First-principles data

Q: What does r2SCAN+rVV10 shifted to the HSE06 gap give for Na4SeS (I41/amd)?
A: The refractive index in the long-wavelength limit is 1.87, the ε<sub>∞</sub> is 3.50, the real part of the complex refractive index at 589 nm is 1.95, the Δn(λ → ∞) is 0.000, the birefringence (λ = 589 nm) is 0.000 and the Abbe no. is 14.

Task: estimate the DFT-r2SCAN result for MgHf<sub>2</sub>Pt<sub>2</sub> (P4/mbm).
Answer: intensity reflection coefficient at 450 nm 48 %, intensity reflection coefficient at 550 nm 52 %, intensity reflection coefficient at 633 nm 54 % and intensity reflection coefficient at 650 nm 54 %

Task: estimate the r2SCAN+U+rVV10 result for KCrBrCl<sub>2</sub> (P4/mmm).
Answer: 3p-projected electron count per K site in the occupied bands 6.0, occupied K 3p band centre relative to E<sub>F</sub> -14.34 eV, 3d-projected electron count per Cr site in the occupied bands 4.7, occupied Cr 3d band centre relative to E<sub>F</sub> -2.55 eV, 4p-projected electron count per Br site in the occupied bands 5.6 and occupied Br 4p band centre relative to E<sub>F</sub> -3.78 eV

Q: What does r2SCAN+rVV10 give for LiHgUCl<sub>6</sub> (P312)?
A: The largest local spin moment inside an integration sphere is 1.13 Bohr magnetons.

Task: estimate the DFT-r2SCAN result for Sr<sub>2</sub>PdPtAl<sub>4</sub> (Amm2).
Answer: spectral extent of optical hyperbolicity 0.00 eV and mean interband ε″ (800–2500 nm) 32

Task: estimate the r2SCAN+rVV10 result for Tl2PdI2Br2 (Pmm2).
Answer: m*<sub>DOS</sub> (electrons) 0.79 m₀, N<sub>C</sub> (300 K) 1.8e+19 cm^-3, energy separation to the next conduction band 2.82 eV, effective mass of a hole (m*<sub>h</sub>) 0.54 m₀, DOS effective mass m*<sub>DOS</sub> (holes) 0.51 m₀ and N<sub>V</sub> (300 K) 9.1e+18 cm^-3

Task: estimate the DFT-r2SCAN result for Y<sub>8</sub>IrIn<sub>3</sub> (P6<sub>3</sub>mc).
Answer: average Y Bader charge 1.37 e, average Ir Bader charge -3.63 e and average In Bader charge -2.45 e

Q: What does DFT-r2SCAN give for Li4BaAs2 (R-3m)?
A: The formation energy is -0.99 eV per atom.

Q: What does DFT-r2SCAN give for SrMg4Au2 (P42/mnm)?
A: The stiffness matrix element C<sub>11</sub> is 71.9 GPa, the stiffness matrix element C<sub>12</sub> is 36.9 GPa, the stiffness matrix element C<sub>13</sub> is 47.5 GPa, the stiffness matrix element C<sub>33</sub> is 80.3 GPa, the stiffness matrix element C<sub>44</sub> is 36.9 GPa and the stiffness matrix element C<sub>66</sub> is 25.9 GPa.

Task: estimate the DFT-r2SCAN result for Hf9W4S (P63/mmc).
Answer: average Bader volume per Hf atom 18.3 Å³, average Bader volume per W atom 23.1 Å³ and average Bader volume per S atom 21.9 Å³

Q: What does DFT-r2SCAN give for RuRh4Pt4 (I4/mmm)?
A: The average Bader volume per Ru atom is 12.9 Å³, the average Bader volume per Rh atom is 13.5 Å³ and the average Bader volume per Pt atom is 15.7 Å³.

Q: What does DFT-r2SCAN give for La<sub>2</sub>Al<sub>2</sub>Si (Cmcm)?
A: The maximum ρλ over the transport axes is 68.4 ×10⁻¹⁶ Ω m² and the spin polarization of the current is 27 %.

Task: estimate the r2SCAN+U result for Co4(SeO3)3Cl2 (Pnma).
Answer: formation energy -1.12 eV per atom

Q: What does DFT-r2SCAN give for Ta<sub>3</sub>Nb<sub>6</sub>W (P2<sub>1</sub>/m)?
A: The d<sub>NN</sub>(Nb–W) is 2.78 Å, the d<sub>NN</sub>(Nb–Nb) is 2.81 Å and the d<sub>NN</sub>(Ta–Nb) is 2.83 Å.

Task: estimate the r2SCAN shifted to the HSE06 gap result for Ti2ON2 (P1).
Answer: refractive index in the long-wavelength limit 2.99, ε<sub>∞</sub> 8.94, real part of the complex refractive index at 589 nm 3.31, Δn(λ → ∞) 0.072, birefringence (λ = 589 nm) 0.107 and energy at which direct absorption first reaches 1 per micrometre 2.54 eV

Q: What does DFT-r2SCAN give for RbInP<sub>2</sub>O<sub>7</sub> (P2<sub>1</sub>/c)?
A: The m*<sub>DOS</sub> (electrons) is 0.52 m₀, the N<sub>C</sub> (300 K) is 9.3e+18 cm^-3, the energy separation to the next conduction band is 1.09 eV, the effective mass of a hole (m*<sub>h</sub>) is 5.7 m₀, the DOS effective mass m*<sub>DOS</sub> (holes) is 5.6 m₀ and the N<sub>V</sub> (300 K) is 3.3e+20 cm^-3.